compound  system  theory  remark  polar cation–anion offset (out of plane, cation plane no. 25) [Å]
tetragonal P4mm BaTiO$_3$(001) ferroelectric capacitor with Pt(001) electrodes under short-circuit boundary conditions  thickness 25 cation planes, BaO ends, fcc Pt electrodes strained to the ferroelectric, ideal sharp monodomain model, plane numbering from the tail side of P  r²SCAN+rVV10  not checked against measurements  0.17